Computed values

α-aluminum oxide, nearest-neighbor Ca_Al–Si_Al pair, charge 0, atom: Ca with 6 O at 2.07 to 2.33 Å, part of the defect
functional: PBEsol ΔSCF on r2SCAN geometries
remark: such values missed their lab check, which had only other elements
core-level Ca 2p binding-energy shift (relative to Ca on Al's site at charge -1): 0.52 eV

AlN (aluminum nitride), nearest-neighbor Ca_Al–Va_N pair, charge -2, atom: Ca with 4 N at 2.22 to 2.96 Å and 1 Al at 2.82 Å, part of the defect
functional: HSE06 ΔSCF on r2SCAN geometries
remark: such values missed their lab check, which had only other elements
core-level Ca 2p binding-energy shift (relative to Ca on Al's site at charge -1): -1.20 eV

m-zirconium dioxide, nearest-neighbor C_O–Ca_Zr pair, charge -2, on the O site with 3 Zr at 2.05 to 2.16 Å, atom: Ca with 6 O at 2.20 to 2.38 Å, part of the defect
functional: PBEsol ΔSCF on r2SCAN geometries
remark: such values missed their lab check, which had only other elements
core-level Ca 2p binding-energy shift (relative to Ca on Zr's site at charge -2): 0.25 eV